## R3m-phase InGaZnO4 doped on the Ga site at Te/(Te + Ga) = 11.1 at.% (1.4×10²¹ Te atoms/cm³), crystal with Ga and Zn in separate layers, periodic array of neutral dopants, at the undoped r2SCAN lattice, site symmetry m, no spin-orbit coupling
DFT-r2SCAN results
remark: not checked against measurements; another form is close in energy, and other methods may prefer it
theoretical mean energy of the majority-spin Te p level in the gap above the valence band edge: 1.60 eV
theoretical majority-spin Te p gap-level bottom above the VBM: 1.54 eV
theoretical upper edge of the majority-spin Te p in-gap level relative to the VBM: 1.63 eV
in-gap Te p-level filling (majority spin): 100 %
share on Te of the majority-spin Te p level in the gap: 50 %